DFT results

crystal & space group & theory & elastic constant C13 [GPa] & elastic constant C33 [GPa] & elastic constant C44 [GPa] & Drude plasma energy (mean over directions) [eV] & Drude plasma energy (in the basal plane) [eV] & Drude plasma energy (along c) [eV] \\
\hline
ZnNiBa & P$\bar{6}$m2, no. 187 & DFT-PBEsol & 32.18 & 63.32 & 22.08 & 3.632 & 3.791 & 3.292 \\